{"compound": "bare Si(001)-2×1 surface", "system": "reaction Sb (adatom) + Si (top layer) → Sb (top layer) + Si (adatom) (incorporation of an adatom), surface supercell of 2.36 nm²", "method": "r2SCAN+rVV10", "mean length of the Sb atom's bonds to the host (as an adatom) [Å]": 2.58, "mean length of the Sb atom's bonds to the host (in the top layer) [Å]": 2.61}